Calculated properties

- cubic LiBH4 [F-43m]: r2SCAN+D4 atomic volume 8 A^3/atom
- orthorhombic ZrMoAl [Cmcm]: r²SCAN total magnetic moment per atom 0.0 Bohr magnetons per atom
- B2 LaZn, element: H: r²SCAN mean binding energy of hydrogen in the interstices 0.39 eV per atom, volumetric swelling on hydrogen uptake 17.7 %, inserted H per f.u. 2, energy above the convex hull of competing phases when fully loaded with hydrogen 249 meV/atom
- TlPO3 [P-31c]: r2SCAN+rVV10 atomic volume 14 A^3/atom
- orthorhombic RaVHO2 [Cmcm]: r2SCAN+U+rVV10 atomic volume 14 A^3/atom
- KNa5O3 [P3m1]: the Wannier-Mott model (on r2SCAN's masses and permittivity) Wannier-Mott exciton binding energy 0.556 eV, exciton Bohr radius (Wannier-Mott model) 4.4 angstrom
- rhombohedral Cs2KAu3Bi2 [R3m]: r2SCAN+rVV10 total magnetic moment per atom 0.0 Bohr magnetons per atom
- monoclinic AgBS3 [P2_1/c]: GGA-PBEsol total magnetic moment per atom 0.0 Bohr magnetons per atom
- rhombohedral Sr2SbI [R3m]: r2SCAN+rVV10 total magnetic moment per atom 0.0 Bohr magnetons per atom
- rhombohedral ordered Cs2.5Na0.5As [R-3m]: r2SCAN+rVV10 mass density 4.11 g/cm³, cohesive energy of the solid 1.86 eV per atom
- K4Mn3F11 [P4mm]: a learned potential, harmonic, on a structure that the potential relaxed and DFT didn't lowest Γ-point optical phonon frequency from a machine-learned potential (negative if imaginary) -44 1/cm, maximum phonon frequency at Γ from a machine-learned interatomic potential (no NAC) 599 1/cm, MLIP-predicted frequency of the softest cell-doubling mode (negative for an unstable mode) -43 1/cm, largest imaginary phonon frequency from a machine-learning potential (given as negative, 0 if none) -44 1/cm, upper limit of the phonon spectrum predicted by an ML potential 640 1/cm
- triclinic TiCCl4F4 [P-1], species: Cl2: r2SCAN+rVV10 ΔE for Cl2 release 0.72 eV per molecule, mass loss as Cl2 in the first decomposition step 12.8 %